DFT results

Rh-Cu compound RhCu7 (space group No. 225) by r2SCAN -> lattice constant a 7.233 Å
Au2GeSb (space group No. 166), (11-20)-oriented surface, 7.9 Å thick film by HISS -> work function 4.82 eV
ScW (space group P4/nmm), (001) surface, 22.5 Å film by PBEsol -> work function 3.08 eV
YZr2N3 (yttrium zirconium nitride) (space group No. 164), (11-20)-oriented surface, 9.8 Å thick film by LDA -> density of states within about 0.2 eV of the Fermi level 0.370 states/eV per atom
3R-CuGaO2, (10-10)-oriented surface, 5.1 Å thick film by r2SCAN -> mean distance to the nearest neighbour 1.808 Å, distance between the film's outermost nuclei 5.904 Å, shortest distance between two atoms 1.724 Å
Zr3PtPd2Al3 (space group P31m), Cu substituting for Pd, 1 in 6 by PBEsol -> substitution energy 0.96 eV
Ti-Mo-Co compound Ti4MoCo3 (space group No. 123), point defect Sc(Ti) (next to 4 Co, 4 Mo and 6 Ti), 1/16 substitution by HSE06 -> substitution energy 0.68 eV
Mn-Fe-Ni compound MnFe2Ni (space group No. 187) by PBEsol+DMFT -> computed band gap 0.00 eV
InGa4P4Sb (space group Imm2) by PET-OMat-S+D3(BJ) (machine-learned potential) -> elastic Debye temperature 335.9 K
Hf-Ga-Al-Tl compound Hf3Ga3Al4Tl2 (space group No. 22) by r2SCAN -> density 9.555 g/cm³, mean distance to the nearest neighbour 2.752 Å, lattice constant a 5.587 Å, lattice constant b 9.343 Å, lattice constant c 16.80 Å, mean distance from Al to its 12 nearest neighbours 2.967 Å
Ba2Nb5O9 (barium niobium oxide) (space group No. 123), point defect Sc(Ba), 1/4 substitution by WC (remark: doubtful: it includes the strain energy of another functional's geometry) -> substitution energy 2.68 eV
SbBO3, 2D sheet by r2SCAN+D3(BJ) -> electron affinity 2.03 eV
fluorite-type PtAl2 (space group Fm-3m), Fe substituting for Pt, 1 in 16 by HSE06 -> substitution energy 3.48 eV
Ti5Sn3O (titanium tin oxide) (space group No. 193) by r2SCAN -> lattice constant a 8.005 Å, lattice constant c 5.395 Å
Zn3Cd5S8 (zinc cadmium sulfide) (space group No. 8) by MACE-MPA-0 (machine-learned potential) -> formation energy -0.70 eV per atom
Rb2GeCl4Br2 (space group No. 139), neutral point defect V(Cl), supercell of 36 atoms by GAM (remark: doubtful: the moment doesn't fit the electron count, so bands are partly filled on this k-mesh) -> net spin moment of the cell 0.750 μB, largest spin moment on one atom 0.181 μB
ilmenite CdSnO3 (space group No. 148), point defect Si(O), 1/24 substitution by DD-RSH-CAM -> computed widest gap near the Fermi level 2.063 eV, computed gap between filled and empty levels 1.714 eV [experiment: undoped CdSnO3 (ilmenite, R-3): band gap = 3.07 eV]
CdZn2O3 (space group Pm), neutral Cd vacancy (site 1 of 2), 24-atom cell, from the pure elements by PBEsol -> formation energy 4.60 eV
V2TiMoS8 (vanadium titanium molybdenum sulfide) (space group No. 25), neutral point defect v(S) (next to 2 Ti and 1 V), 24-atom cell, chemical potentials of the pure elements by rVV10 -> formation energy 1.51 eV
PbSnSe2 (space group P4/nmm), Cl substituting for Se (next to 1 Pb and 5 Sn), 25% Cl by PBEsol -> lattice constant a 4.290 Å, lattice constant c 12.12 Å, mean distance from the doped site to its 6 nearest neighbours 3.060 Å, change in volume per atom 2.231 %
W3MoS5Te3 (space group Pm), Cl substituting for S (site 4 of 5), 1 in 10 by PBEsol (remark: doubtful: it includes the strain energy of another functional's geometry) -> substitution energy 1.14 eV
Al5As3Sb2 (space group No. 8), (010)-oriented surface, 8.3 Å thick film by PBEsol+D3 -> ionization potential 5.03 eV
Fe3Co2Ni5 (space group P3m1) by MS0 -> density of states within about 0.4 eV of the Fermi level 0.796 states/eV per atom, spin polarisation near the Fermi level -58.49 %, largest spin moment on one atom 2.707 μB
Fe-Pt-Pd-Ni compound FePtPdNi (space group No. 119), (100)-oriented surface, 7.6 Å thick film by r2SCAN -> work function 4.82 eV
CoS2Cl2 (space group C2/m), (001) surface, 20.9 Å film by TM (remark: doubtful: it includes the strain energy of another functional's geometry) -> surface energy 0.47 J/m²
Zn2GaNO2 (space group No. 36), point defect Cd(Ga), 1/6 substitution by DD-RSH-CAM (remark: doubtful) -> computed widest gap near the Fermi level 1.796 eV
Y2Pt4Ge3Si (space group No. 115) by r2SCAN -> lattice constant a 4.258 Å, lattice constant c 9.987 Å
CaRu2Zn2B (calcium ruthenium zinc boride) (space group No. 123) by SCAN+rVV10 -> density of states within about 0.4 eV of the Fermi level 0.599 states/eV per atom
TaWMoP3 (tantalum tungsten molybdenum phosphide) (space group No. 146), vanadium-on-Ta substitution, 1/4 substitution by PBEsol -> substitution energy 0.03 eV
Hf-Zr-In compound HfZr2In (space group No. 123) by r2SCAN -> density of states within about 0.4 eV of the Fermi level 0.854 states/eV per atom
ZrS2 (zirconium sulfide) (space group No. 186), point defect Hf(Zr), 1/8 substitution by PBEsol (remark: doubtful: it includes the strain energy of another functional's geometry) -> substitution energy -0.17 eV
La4P3F (space group No. 65), point defect B(P) (site 1 of 2), 1/12 substitution by r2SCAN -> lattice constant a 8.397 Å, lattice constant b 11.78 Å, lattice constant c 4.213 Å, mean distance from the doped site to its 6 nearest neighbours 2.774 Å, change in volume per atom 0.779 %